Simulation summary

SnSi$_5$Ge$_6$ (space group P$\bar{4}$m2) / HSEsol / calculated smallest direct gap: 0.809 eV
delafossite AgTaN$_2$ (space group R$\bar{3}$m), (11$\bar{2}$0) biaxial strain, ε = +0.5% / r2SCAN meta-GGA / calculated smallest direct gap: 1.494 eV
MoSSe, sheet / HSEsol / calculated smallest direct gap: 2.244 eV
anti-Ruddlesden–Popper Ca4As2O (space group I4/mmm) / HSE06@PBE / calculated smallest direct gap: 2.366 eV
ordered Cd$_{0.5}$Zn$_{0.5}$O (space group P$\bar{4}$m2) / HSEsol / calculated smallest direct gap: 1.340 eV
zirconium germanate (space group I$\bar{4}$m2), pressurized to 6 GPa / GW (G₀W₀@PBE) / calculated smallest direct gap: 5.604 eV
ordered AlSb$_{0.25}$As$_{0.75}$ (space group P$\bar{4}$3m), same cell size and shape as Ga$_4$SbAs$_3$ / DFT (PBEsol) / calculated smallest direct gap: 0.657 eV
InGa3Al2P6 (space group Pm), +1.5% uniaxial strain along [010] / r2SCAN meta-GGA / calculated smallest direct gap: 1.834 eV